formula, system, method, remark, result
O vacancy in the vicinity of the a-SiO2/a-La2O3 interface, "at a depth of 3.1 Å in amorphous La2O3 from interface 1, 4-fold coordinated by La", TASK, one site in one model; the same calculation in HSE06 missed its lab check, "trap energy E_T − E_V for the +1/0 transition, with respect to the a-La2O3 valence band 3.80 eV"
O vacancy in the vicinity of the a-HfO2/a-La2O3 interface, "at a depth of 5.2 Å in amorphous HfO2 from interface 2, 3-fold coordinated by Hf", r2SCAN, one site in one model; the glass itself may hold the carrier; not converged with the cell's size; the same calculation in HSE06 missed its lab check, "trap energy E_T − E_V for the 0/-1 transition, with respect to the a-La2O3 valence band 3.35 eV"